Calculated properties

According to ωB97M-V//r²SCAN+rVV10, the reaction Si2H6(g) + H* → SiH3* + SiH4(g) (exchange with a surface group; the molecule's Si atom gives one of its own H atoms to the leaving group, and takes the surface's) at a surface Si atom on H/Si(001)-(2×1) with ε∥ = +3.0% (periodic surface cell, 2.51 nm²) (remark: not checked against measurements) has an adsorption energy before reaction, E(adsorbed) − E(separated) of -0.52 eV, a reaction energy after desorption of the gaseous product, relative to the separated reactants of -0.33 eV, a reaction energy to the adsorbed product state, referenced to the separated reactants, before desorption of -0.62 eV and an energy needed to release the adsorbed product into the gas phase of 0.29 eV.

According to rev-vdW-DF2//r²SCAN+rVV10, the etch step (*NH)2(*O)SiF + H2O(g) → (*NH)2SiF(OH) + *OH (H2O breaking the Si-O back bond; NH in place of two of the site's O neighbours) on hydroxylated α-cristobalite SiO₂(101) (4.9 OH/nm², single silanols) (supercell cross-section 1.63 nm²) (remark: not checked against measurements) has an E_ads = E(surface + reactant) − E(surface) − E(reactant) of -0.66 eV, a reaction energy from separated reactants to product of 0.18 eV and a ΔE_rxn (separated reactants → product, best site found) of 0.05 eV.